Calculated properties

[PBEsol] intermetallic CoNiCu₂ (space group C2/m): volume = 10.9 Å³/atom
[HISS] Zr₃MnAl₃Si₂ (zirconium manganese aluminum silicide) (space group P6̄2m): density of states within about 0.4 eV of the Fermi energy = 0.315 states/eV per atom